DFT results

YGaN$_{2}$ (P$\bar{4}$m2, tetragonal) / GW (G₀W₀@PBE) / theoretical band gap 1.02 eV